Simulation summary

We ran PBEsol ΔSCF on r²SCAN+rVV10 geometries on a surface Si atom (bonded to 3 Si, and to Si of the adsorbate; 1.8 Å below the adsorbate-free surface's top heavy atom) beside reacted Si2H6 (split into ClH3Si (with Cl from the slab, with no bond to the surface) and SiH3 (on Si)) on dimerized Si(100) (2×1) with a monolayer of Cl, one on each dimer atom (adsorption density 0.85 nm⁻²) (remark: its lab check passed, but had no case like this; other products may be lower) and found that its Si 2p3/2 binding energy (referenced to the vacuum level of the adsorbate-free surface, calibrated to one measured line) is 105.00 eV and its EB(Si 2p3/2) − EB(substrate Si 2p3/2) is -0.01 eV.
When a Si atom (in C4H11NSi; bonded to H and N, and to O of the surface) of the adsorbed product of the step O-SiH2(NEt2)* + H → O-SiH(NEt2)* + H2 (earlier: SiH2(NEt2)2 binds at O-H and loses NEt2 as HNEt2) on α-cristobalite SiO₂(101) surface with 4.9 single silanol groups per nm² (adsorption density 0.61 nm⁻²) is calculated with HSE06 ΔSCF on r²SCAN+rVV10 geometries (remark: its lab check passed, but had no case like this; the product may have lower forms), the Si 2p3/2 binding energy (referenced to the vacuum level of the adsorbate-free surface, calibrated to one measured line) is 107.16 eV and the EB(Si 2p3/2) − EB(substrate Si 2p3/2) is -1.53 eV.